First-principles data

La3RuC3 in Cmcm
functional: DFT (r2SCAN)
EFG V_zz (Ru): 8.93 ×10²¹ V/m²
η_Q(Ru): 0.78
abs(C_Q) for Ru: 99.4 MHz
highest Ru NQR frequency: 27.2 MHz

Ca2PdPt3Ge4 in P-4m2
functional: DFT (r2SCAN)
EFG V_zz (Ca): 0.81 ×10²¹ V/m²
η_Q(Ca): 0.36
abs(C_Q) for Ca: 0.802 MHz
highest Ca NQR frequency: 0.170 MHz
EFG V_zz (Pd): 5.93 ×10²¹ V/m²
η_Q(Pd): 0.00

SrNb4Se8 in C2/m
functional: r2SCAN+rVV10
EFG V_zz (Sr): -8.01 ×10²¹ V/m²
η_Q(Sr): 0.44
abs(C_Q) for Sr: 59.1 MHz
highest Sr NQR frequency: 9.69 MHz

Hg2CdO2(SO4) in P-1
functional: DFT (r2SCAN)
EFG V_zz (Cd): -4.60 ×10²¹ V/m²
η_Q(Cd): 0.80
EFG V_zz (S): -1.14 ×10²¹ V/m²
η_Q(S): 0.36
abs(C_Q) for S: 1.92 MHz
highest S NQR frequency: 0.978 MHz